First-principles data

* cubic CoNiAs (space group F-43m), (110) slab, thickness t = 5.7 Å: WC WF 4.5 eV
* keatite (SiO2), selenium incorporated on the oxygen sublattice (Se_O) (site 1 of 3), 1 out of 24: DFT (PBEsol) substitution energy E_sub 4.3 eV
* tetragonal Rb2NaScBr6 (space group I4/m), tellurium incorporated on the bromine sublattice (Te_Br) (2-fold site), 1 out of 30: r2SCAN+rVV10 substitution energy E_sub 3.3 eV
* trigonal PdNiCuIn2 (space group P3m1), silver incorporated on the palladium sublattice (Ag_Pd) (next to 4 Cu, 4 In and 3 Ni), 25% Ag doping: DFT (PBEsol) density of states N(E) averaged over approximately EF ± 0.4 eV 0.472 states/eV per atom
* monoclinic AgCuGeSe3 (space group Cc), (010) slab, thickness t = 18.1 Å: HSE06 hybrid DFT calculated minimum vertical band gap 0.812 eV
* tetragonal NbSe4 (space group P4/mcc), (100) slab, thickness t = 5.9 Å: HSE06 hybrid DFT ionization potential (IP) 4.6 eV
* Mg3AgCu2 (space group P4/mmm): DFT (PBEsol) frequency of the lowest Γ-point optical mode (negative values denote imaginary frequencies) 90.19 cm^-1
* triclinic PdGaF6 (space group P-1), neutral gallium vacancy defect (Vac_Ga), supercell size: 32 atoms: HISS density of states N(E) averaged over approximately EF ± 0.4 eV 0.144 states/eV per atom
* tetragonal Nb3WCo2 (space group P4/mmm): DFT (PBEsol) density of states N(E) averaged over approximately EF ± 0.4 eV 1.126 states/eV per atom, spin polarization P close to the Fermi level -0.11 %, maximum spin magnetic moment on a single atom 0.569 Bohr magnetons
* Fe5Rh, (100) film, about 13 Å thick, with Cu for the outermost Fe: HSE06 hybrid DFT WF 4.2 eV
* orthorhombic SbTaO4 (space group Pnna), nitrogen incorporated on the oxygen sublattice (N_O) (2-fold site), 6.25% N doping: DFT-LDA calculated energy gap between occupied and unoccupied states 0.217 eV
* orthorhombic RbBeF3 (space group P2_12_12_1), neutral fluorine vacancy defect (Vac_F) (site 1 of 3), pure-element reservoirs, 40-atom supercell: r2SCAN meta-GGA formation energy 7.3 eV
* monoclinic ordered In0.8Al0.2P0.4As0.6 (space group Cm), neutral indium vacancy defect (Vac_In) (site 1 of 4), supercell size: 30 atoms: r2SCAN+rVV10 (remark: doubtful: the moment doesn't fit the electron count, so bands are partly filled on this k-mesh) net spin magnetisation per cell 2.131 Bohr magnetons, maximum spin magnetic moment on a single atom 0.349 Bohr magnetons
* hexagonal V4C2PS (space group P-6m2), (11-20) slab, thickness t = 6.1 Å: HSE06 hybrid DFT (remark: doubtful: it includes the strain energy of another functional's geometry) E_surf 2.2 J/m2
* 2H-WSe2 (space group P6_3/mmc), rhodium incorporated on the tungsten sublattice (Rh_W), 25% Rh doping: HSE06+D3(BJ) calculated energy gap between occupied and unoccupied states 0.000 eV
* tetragonal TiMoVO6 (space group P4_2nm): r2SCAN meta-GGA length of lattice vector a 4.684 Å, length of lattice vector c 8.483 Å, ρ 5.188 g/cm^3, average nearest-neighbour interatomic distance 1.917 Å, shortest interatomic distance 1.860 Å